DFT results

* RuCo₂NiAl₄ in P4/mmm: OFR2 density of states within about 0.4 eV of the Fermi level 0.454 states/eV per atom